a mean-field microkinetic model on r2SCAN+rVV10//rev-vdW-DF2 (worse than guessing on published processes) predicts that thermal ALD of ruthenium on (10-15)-oriented ruthenium by sequential exposure to Ru(acac)2(CO)2 and O3 (doses: 10 Pa for 2 s then 100 Pa for 10 s, with 5 s purges, acac: acetylacetonate) (remark: this model missed its lab check; every site acts as a step edge in the model; the model has no sink for the precursor's carbon, so any that stays limits growth; saturation is unsure, as dense layers rebuild the surface; self-limited growth) has a net Ru gain per ALD cycle at a substrate temperature of 200 °C of 1.6 atoms/nm².